We ran r²SCAN+U on triclinic CdFe2PaO6 (space group P1) and found that its Pa 5f electron count per atom (filled states) is 1.5, its centre of gravity of the occupied Pa 5f states with respect to the top of the valence band is -3.29 eV, its O 2p electron count per atom (filled states) is 5.0 and its centre of gravity of the occupied O 2p states with respect to the top of the valence band is -3.75 eV.

We ran DFT-r2SCAN on tetragonal Sc2HfZnN (space group P4/mmm) and found that its formation enthalpy is -1.0 eV/atom.

When orthorhombic BaSrAu3 (space group Cmcm) is calculated with DFT-r2SCAN, the shear elastic modulus is 18.4 GPa, the elastic modulus is 48.8 GPa, the Poisson ratio is 0.33, the density ρ is 9.35 g/cm3, the bulk modulus of elasticity is 45.6 GPa and the universal anisotropy index A^U is 0.35.

When tetragonal TaZnGa2 (space group P4/mmm) is calculated with DFT-r2SCAN, the electronic density of states at the Fermi level N(EF) is 0.42 per eV per atom.

We ran r²SCAN+rVV10 on cubic RbAg3ZrS4 (space group P-43m) and found that its valence-band separation Ev1 − Ev2 is 0.00 eV.

We ran DFT-r2SCAN on HfZr6Bi2 (space group P-62m) and found that its EFG tensor eigenvalue Vzz for Hf is 6.75 ×10²¹ V/m², its (Vxx − Vyy)/Vzz at the Hf site is 0.00, its Hf quadrupolar coupling constant CQ (absolute value) is 550 MHz, its highest NQR transition frequency for Hf is 118 MHz, its EFG tensor eigenvalue Vzz for Bi is 7.48 ×10²¹ V/m² and its (Vxx − Vyy)/Vzz at the Bi site is 0.00.

When tetragonal W2MnB2 (space group P4/mbm) is calculated with DFT-r2SCAN, the calculated Eg^SOC is 0.00 eV.

When C10H15Cl (space group P-1) is calculated with r²SCAN+rVV10, the nearest-neighbour bond length d(C–H) is 1.09 angstrom and the nearest-neighbour bond length d(C–Cl) is 1.83 angstrom.

We ran DFT-r2SCAN on hexagonal YV6Ge6 (space group P6/mmm) and found that its shear elastic modulus is 110 GPa, its elastic modulus is 268 GPa, its Poisson ratio is 0.21, its density ρ is 6.92 g/cm3, its bulk modulus of elasticity is 156 GPa and its universal anisotropy index A^U is 0.01.

When hexagonal VWCo6 (space group P-6m2) is calculated with DFT-r2SCAN (remark: metallic, and in good metals electrons carry most of the heat), the Pugh's ratio B/G is 1.82, the longitudinal acoustic velocity is 6.37 km s⁻¹, the vt is 3.59 km s⁻¹, the vm is 3.99 km s⁻¹, the TD is 533 K and the minimum lattice thermal conductivity κ_min is 1.5 W/(m K).

When tetragonal VWRu2 (space group P4/mmm) is calculated with DFT-r2SCAN, the CIE L* is 83, the redness (a*) is 0.00, the colour coordinate b* is 0.00 and the C* is 1.

We ran DFT-r2SCAN on orthorhombic Sr2Cu2Ag (space group Immm) and found that its Cu 3d electron count per atom (filled states) is 9.9, its occupied Cu 3d band center relative to the Fermi level is -2.79 eV, its Ag 4d electron count per atom (filled states) is 9.9 and its occupied Ag 4d band center relative to the Fermi level is -4.99 eV.

We ran r²SCAN with spin–orbit coupling on tetragonal Fr2MnF5 (space group P4/mmm) and found that its magnetocrystalline anisotropy K is 0.57 MJ/m³ and its anisotropy energy E_ani is 0.65 meV per magnetic atom.

We ran DFT-r2SCAN on orthorhombic La3Os (space group Pnma) and found that its average net Bader charge per La atom is 0.74 e and its average net Bader charge per Os atom is -2.23 e.

When trigonal BaSr2S3 (space group P-3m1) is calculated with r²SCAN+rVV10, the average net Bader charge per Ba atom is 1.45 e, the average net Bader charge per Sr atom is 1.53 e and the average net Bader charge per S atom is -1.50 e.

We ran r²SCAN shifted to the HSE06 gap on Y3CuSnS7 (space group P63) and found that its calculated absorption onset relative to the band gap is 0.22 eV, its threshold energy for direct absorption of 10 per micrometer is 3.17 eV, its direct-transition absorption coefficient α(589 nm) is 0.00 per μm and its limiting efficiency of a 0.5-micrometre-thick solar cell based on the direct absorption spectrum is 7.4 %.

We ran r²SCAN+rVV10 on monoclinic AgTa4S8 (space group Pm) (remark: metallic, and in good metals electrons carry most of the heat) and found that its Pugh's ratio B/G is 1.87, its longitudinal acoustic velocity is 3.91 km s⁻¹, its vt is 2.18 km s⁻¹, its vm is 2.43 km s⁻¹, its TD is 269 K and its minimum lattice thermal conductivity κ_min is 0.63 W/(m K).

We ran r²SCAN with spin–orbit coupling on half-Heusler ZrIrAs and found that its valence-band split-off energy is 0.66 eV, its VB spin splitting is 0.00 meV and its spin-splitting energy ΔE (CB) is 0.00 meV.

When monoclinic Rb3CaCe2S6 (space group C2/m) is calculated with r²SCAN+rVV10, the calculated band gap is 0.0 eV.

We ran r²SCAN+rVV10 on orthorhombic SrSc2Se4 (space group Pnma) and found that its formation enthalpy is -2.1 eV/atom.

We ran r²SCAN+rVV10 on LiAcNI (space group R3m) and found that its electron DOS mass mde is 0.30 mₑ, its CB effective density of states at 300 K is 4.2e+18 per cm³, its E_CB2 − E_CB1 is 2.31 eV, its mh is 1.4 mₑ, its hole DOS effective mass is 4.5 mₑ and its 300 K effective density of valence-band states NV is 2.4e+20 per cm³.

We ran r²SCAN+U+rVV10 on RbCuBr3 (space group I4/mmm) and found that its ħω_p is 0.56 eV, its root-mean-square Fermi velocity is 2.29 ×10⁵ m/s, its product of resistivity and mean free path is 405 ×10⁻¹⁶ Ω m², its minimum unscreened plasma frequency is 0.25 eV, its largest intraband plasma frequency is 0.66 eV and its ρ0λ along the best axis is 302 ×10⁻¹⁶ Ω m².

When monoclinic Na3Mn2CrS6 (space group C2/m) is calculated with r²SCAN shifted to the HSE06 gap, the calculated absorption onset relative to the band gap is 0.18 eV, the threshold energy for direct absorption of 10 per micrometer is 1.23 eV, the direct-transition absorption coefficient α(589 nm) is 5.9 per μm and the limiting efficiency of a 0.5-micrometre-thick solar cell based on the direct absorption spectrum is 24.7 %.

We ran DFT-r2SCAN on hexagonal Zr3Fe3CuGe2 (space group P-62m) and found that its 400–700 nm absorption cross section per volume of a sphere in water in the small-particle limit is 13 μm²/μm³ and its 700–1350 nm absorption cross section per volume of a sphere in water in the small-particle limit is 5.1 μm²/μm³.